Computed values

r²SCAN predicts that N on S's site next to N on S's site in 2H-WS2 (P63/mmc) (2H polytype, at the measured lattice, charge 0) (remark: such values missed their lab check, which had only other elements) has an initial-state S 2p binding-energy shift from the perfect crystal (one atom 3.7 Å from the defect's centre) of -0.12 eV, an initial-state S 2p binding-energy shift from the perfect crystal (mean over 2 atoms 4.1 Å from the defect's centre) of -0.09 eV, an initial-state S 2p binding-energy shift from the perfect crystal (mean over 2 atoms 4.2 Å from the defect's centre) of -0.11 eV, an initial-state S 2p binding-energy shift from the perfect crystal (one atom 4.7 Å from the defect's centre) of -0.08 eV and an initial-state S 2p binding-energy shift from the perfect crystal (one atom 4.9 Å from the defect's centre) of -0.11 eV.